Simulation summary

crystal; system; method; remark; Arrhenius desorption energy E_des of the gaseous product, T = 250 °C [eV]; base-10 logarithm of the product desorption rate constant in s⁻¹ at 250 °C
a-SiO2 (4.1 OH/nm²); "reaction O-H* + Zr(NMe2)4 → O-Zr(NMe2)3* + HNMe2 (Zr(NMe2)4 = tetrakis(dimethylamido)zirconium) at a full inhibitor layer of (dimethylamino)trimethylsilane (bound by SiMe3(NMe2) + H* → SiC3H9* + C2H7N; 2.8 per nm²), less one molecule per cell,, 1.45 nm² periodic slab, gas held at 10 Pa"; transition-state theory on ωB97M-V//r2SCAN+rVV10; "not checked against measurements; one patch of a glass that a learned potential made; the slab has a lower form; with estimated vibrations"; 0.83; 9.4
a-HfO2 (6.7 OH/nm²); "reaction O-H* + Ru(EtCp)2 → O-Ru(EtCp)* + EtCpH (Ru(EtCp)2 = bis(ethylcyclopentadienyl)ruthenium) at a full inhibitor layer of aniline (bound by aniline + OH* → C6H6N* + H2O; 4.2 per nm²), less one molecule per cell,, 1.19 nm² periodic slab, gas held at 10 Pa"; transition-state theory on ωB97M-V//r2SCAN+rVV10; "not checked against measurements; one patch of a glass that a learned potential made; with estimated vibrations"; 0.76; 11.3
amorphous Al2O3 with 7.2 OH per nm²; reaction OH* + iPrOH → OiPr* + H2O (iPrOH = isopropanol), 1.11 nm² cell, gas at 10 Pa; transition-state theory on HSE06-D3(BJ)//r2SCAN+rVV10; "not checked against measurements; one patch of a glass that a learned potential made; the slab has a lower form"; 0.48; 11.4